Simulation summary

SrTi2O5 in Pnma, gap: own, wavelength: 589, thickness: 500 by r2SCAN meta-GGA -> calculated absorption onset relative to the band gap 0.18 eV, calculated Kane energy at the minimum direct band gap 0.00 eV, n(589 nm) 2.10, birefringence Δn at 589 nm 0.096